dissociation of adsorbed CH3CH2CH into CH3CH2C* and H* on Si-terminated TaSi2(10-12) was studied in RPBE//rev-vdW-DF2 (remark: not checked against measurements), where its energy of reaction with all species adsorbed separately equals -0.15 eV.
The reaction Si-CH3 + NH3 → Si-NH2 + CH4 of one molecule with one Si-CH3 bond in amorphous SiCN:H dielectric whose H atomic fraction is 39% (represented by Si36N22C28H54) (mean value for 3 representative bonds) was studied in rev-vdW-DF2 on r²SCAN+rVV10 geometries (remark: the same calculation in r2SCAN+rVV10 missed its lab check on reaction energies; the glass is a bond-switching model), where its E(reacted glass) + E(gas-phase by-product) − E(pristine glass) − E(gas-phase reactant) equals -0.70 eV.
Within RPBE//rev-vdW-DF2, the dissociation of adsorbed HN(CH3)2 into adsorbed N(CH3)2 and H on Mo(111) (remark: not checked against measurements) is found to have an energy of reaction with all species adsorbed separately of -0.26 eV.
Within r²SCAN+rVV10//rev-vdW-DF2, the reaction CH2CCH* + O* → CHCCH* + OH* on the W(110) surface (remark: not checked against measurements) is found to have an energy of reaction with all species adsorbed separately of 1.03 eV.
Within optB88-vdW//rev-vdW-DF2, *AlF → *Al + *F on the mixed Al/Rh-terminated RhAl(110) surface (remark: this method puts whole depositions too far uphill) is found to have an energy of reaction with all species adsorbed separately of 1.36 eV.
Within r²SCAN+rVV10//rev-vdW-DF2, the reaction AlH2(N(CH3)2)* → AlH(N(CH3)2)* + H* on Al-terminated θ-CuAl2(001) (remark: this method puts whole depositions too far uphill) is found to have an energy of reaction with all species adsorbed separately of 0.36 eV.
Within optB88-vdW//rev-vdW-DF2, C–H bond scission of adsorbed CH to C* and H* on Ru(10-15) (remark: not checked against measurements) is found to have an energy of reaction with all species adsorbed separately of 0.03 eV.
Within rev-vdW-DF2//r²SCAN+rVV10, the etch step HBr(g) → Br (on 1 Zr) + H (on 1 O) (HBr splitting its H-Br bond, starting over Zr and O) on hydroxylated monoclinic ZrO2(-111), with 4.5 bridging OH per nm² (simulation cell of 1.33 nm²) (remark: not checked against measurements) is found to have a relative energy of the product (separated reactants = 0) of -1.47 eV.
the reaction Ni(tmeda)* + O* → Ni(CH3N(CH3)CH2CHN(CH3)CH3)* + OH* on Ni(111) (tmeda: tetramethylethylenediamine) was studied in rev-vdW-DF2 (remark: this method puts whole depositions too far uphill), where its energy of reaction with all species adsorbed separately equals 0.67 eV.
the dissociation of Rh(acac)2* into Rh(acac)* and acac* on the Rh(111) surface (acac: acetylacetonate) was studied in r²SCAN+rVV10//rev-vdW-DF2 (remark: this method puts whole depositions too far uphill; the slab's lower magnetic state isn't used), where its energy of reaction with all species adsorbed separately equals 0.98 eV.
Within rev-vdW-DF2//r²SCAN+rVV10, the etch step (*Si)SiCl3 → *SiCl + SiCl2(g) (SiCl2 leaving; once the site has reacted with 2 Cl2) on Si(100) 2×1 with both atoms of every dimer bearing one Cl (surface area of 1.18 nm² per cell) (remark: not checked against measurements; includes the strain of a crowded layer) is found to have an energy of reaction to the adsorbed products, desorption energy not included of 0.42 eV.
the elementary step Ti(C2H5)(CH3)Cl2* → Ti(CH3)Cl2* + C2H5* on Al-terminated γ-phase TiAl(110) was studied in RPBE//rev-vdW-DF2 (remark: this method puts whole depositions too far uphill; may include the slab's own magnetism), where its energy of reaction with all species adsorbed separately equals 0.02 eV.